DFT results

Task: estimate the PBEsol ΔSCF on r2SCAN geometries result for a vacancy–beryllium defect pair (VAs–BeAl) in AlAs (charge +2, atom: Be with 3 As at 2.21 Å, part of the defect) (remark: such values missed their lab check, which had only other elements; one k-point can split like atoms by about 0.3 eV).
Answer: core-level Be 1s binding-energy shift (relative to Be on Al's site at charge -1) 1.29 eV

Q: What does HSE06 ΔSCF on r2SCAN geometries give for a beryllium–magnesium defect pair (Beᵢ–Mg_Ga) in GaN (charge +1, atom: Be with 3 N at 1.66 to 1.71 Å, 1 Mg at 2.26 Å and 4 Ga at 2.26 to 2.60 Å, part of the defect) (remark: such values missed their lab check, which had only other elements)?
A: The core-level Be 1s binding-energy shift (relative to Be on Ga's site at charge -1) is 2.22 eV.

Task: estimate the PBEsol ΔSCF on r2SCAN geometries result for an oxygen–beryllium defect pair (OP–BeIn) in InP (charge +2, atom: Be with 1 O at 1.50 Å and 2 P at 2.14 Å, part of the defect) (remark: such values missed their lab check, which had only other elements; one k-point can split like atoms by about 0.3 eV).
Answer: core-level Be 1s binding-energy shift (relative to Be on In's site at charge -1) 0.85 eV

Task: estimate the r2SCAN ΔSCF result for a gallium–beryllium defect pair (GaAs–BeGa) in GaAs (charge +1, atom: Be with 3 As at 2.21 to 2.22 Å and 1 Ga at 2.79 Å, part of the defect) (remark: such values missed their lab check, which had only other elements; the ground state's spin is unsure; one k-point can split like atoms by about 0.3 eV).
Answer: core-level Be 1s binding-energy shift (relative to Be on Ga's site at charge -1) 0.65 eV